DFT results

According to optB88-vdW, tetragonal Sr3SnTi2O9 [P4/mmm] (remark: doubtful: it includes the strain energy of another functional's geometry) has a ΔH_f of -3.2 eV per atom.

According to BLYP, rhombohedral SrHfNi2Sb2 [R3m] has a ΔH_f of -0.6 eV per atom.

At the MACE-MPA-0 (machine-learned potential) level, tetragonal YScN2 [P4/mmm] shows a ΔH_f of -1.8 eV per atom.

According to GGA-PBEsol, rhombohedral Li2Nb2O3Te3 [R3] has a ΔH_f of -1.3 eV per atom.

At the r²SCAN+D3(BJ) level, monoclinic GeSi3O8 [C2/m] shows a ΔH_f of -2.7 eV per atom.

At the GGA-PBE level, ZrSi4C5 [R3m] shows a ΔH_f of -0.1 eV per atom.

At the revTPSS level, Zr2CN [Pmmn] (remark: doubtful: it includes the strain energy of another functional's geometry) shows a ΔH_f of -1.5 eV per atom.

At the DFT-LDA level, orthorhombic HfNbB2 [Pmn21] (remark: doubtful: it includes the strain energy of another functional's geometry) shows a ΔH_f of -0.8 eV per atom.

At the r²SCAN level, InAl4Sb5 [Cm] shows a ΔH_f of -0.3 eV per atom.

At the MACE-MPA-0 (machine-learned potential) level, cubic La2NiMnS6 [Fm-3m] shows a ΔH_f of -1.1 eV per atom.

At the PET-OMAD-S (machine-learned potential) level, Ta2H [C2/m] shows a ΔH_f of -0.2 eV per atom. Experiment gives Ta2H (phase not stated) a formation enthalpy of -32.6 kJ/mol, or -0.113 eV/atom (single crystal, 298 K).

At the r²SCAN level, hexagonal FeP [P63/mmc] shows a ΔH_f of -0.2 eV per atom. In the lab, FeP (Pnma) shows a formation enthalpy of -28 kcal/mol, or -0.607 eV/atom (298 K).